DFT results

1. O adsorbed on monolayer Pt on Ir(111) after exposure to 3 L of O2 at 250 K: r²SCAN (VASP) E_ads of the last O atoms -0.73 eV, adsorption energy averaged over all adsorbed O atoms -0.66 eV
2. O adsorbed on monolayer Pd on Ru(0001) after exposure to 30 L of O2 at 400 K: the mean of r²SCAN and BEEF-vdW E_ads of the last O atoms -0.77 eV, adsorption energy averaged over all adsorbed O atoms -0.76 eV